Simulation summary

Within r²SCAN, SrYSnSb3 (#99) is found to have a magnetization M of 0.00 μB per atom.

Cs20P6TeCl14 (#147) was studied in r²SCAN, where its magnetization M equals 0.00 μB per atom.